Calculated properties

Crystal & Symmetry & System & Functional & Remark & Result & lab value \\
\hline
Y3CuAl3Ge2 & P31m & neutral Y vacancy, 27-atom cell & HSE06 & - & DOS near E_F (about ±0.4 eV) 0.344 states/eV per atom & - \\
Ca2IrRh3 intermetallic & R-3m & neutral V_Rh, 24-atom cell & r²SCAN & doubtful: the average over energy may be far from the value at the Fermi level itself, and can even change the other way & DOS near E_F (about ±0.4 eV) 0.873 states/eV per atom & - \\
tantalum tungsten molybdenum nitride (TaWMo2N4) & C2 & neutral W_Mo (site 1 of 2), 24-atom cell & MS1 & - & DOS near E_F (about ±0.4 eV) 0.492 states/eV per atom & - \\
yttrium platinum nickel silicide (Y2PtNi3Si4) & P-4m2 & Sb_Si (site 1 of 3), 1 in 16 & BEEF-vdW & - & DOS near E_F (about ±0.4 eV) 0.477 states/eV per atom & - \\
Ba2MgZn3Ga4 intermetallic & P-4m2 & - & LDA & - & DOS near E_F (about ±0.4 eV) 0.517 states/eV per atom & - \\
Pt3Al & I4/mcm & Li substituting for Al, 12.5% Li & r²SCAN & - & DOS near E_F (about ±0.4 eV) 0.601 states/eV per atom & - \\
YNi2Zn intermetallic & Pmma & Pd_Ni (11-fold site), 25% Pd & HISS & - & DOS near E_F (about ±0.4 eV) 0.458 states/eV per atom & - \\
magnesium silicide (Mg5Si3) & Fmmm & As_Si (5-fold site), 1 in 12 & LDA & - & DOS near E_F (about ±0.4 eV) 0.329 states/eV per atom & - \\
palladium tin phosphide (Pd6Sn2P) & P31m & - & r²SCAN+SOC & - & DOS near E_F (about ±0.4 eV) 0.263 states/eV per atom & - \\
W & Im-3m & - & vdW-DF3-opt2 & - & DOS near E_F (about ±0.4 eV) 0.472 states/eV per atom; arithmetic mean of the Voigt and Reuss shear moduli 139.1 GPa; Young's modulus (Voigt–Reuss–Hill average) 363.6 GPa; elastic constant C11 515.4 GPa; elastic constant C12 212.4 GPa; elastic constant C44 131.4 GPa & shear modulus = 160.6 GPa (bcc), Young's modulus = 400 GPa (bulk), C11 = 522.39 GPa (cubic, single crystal, 297 K), C12 = 198 GPa (cubic, single crystal, 293 K), C44 = 152 GPa (single crystal, 298 K) \\
AuS2Sc4Se & P2/m & neutral V_Se, 32-atom cell & HISS & - & DOS near E_F (about ±0.4 eV) 0.447 states/eV per atom & - \\
SrCa2Pt9 & C2/m & Hf substituting for Ca, 1 in 6 & r²SCAN & - & DOS near E_F (about ±0.4 eV) 0.566 states/eV per atom & - \\
V3Mo2Ru intermetallic & Cmmm & - & SG4 & - & DOS near E_F (about ±0.4 eV) 0.631 states/eV per atom & - \\
titanium germanide (Ti5Ge3) & P63/mcm & Ru_Ge, 1 in 12 & r²SCAN & - & DOS near E_F (about ±0.4 eV) 0.767 states/eV per atom & - \\
Co5Ag3 intermetallic & P3m1 & Zn_Co (site 5 of 5), 5% Zn & rMS-RPBEl & doubtful: the cells may differ in a second way, such as a distortion that only some of them made, so their differences needn't come from the stated change & DOS near E_F (about ±0.4 eV) 0.762 states/eV per atom; spin polarisation of the electronic states near the Fermi level -60.40 %; total magnetic moment per cell 35.1 μ_B; maximum atom-resolved spin moment 1.954 μ_B & - \\
Mg4RhCu3 intermetallic & P4/mmm & Au_Rh, 1 in 4 & AM05 & - & DOS near E_F (about ±0.4 eV) 0.361 states/eV per atom & - \\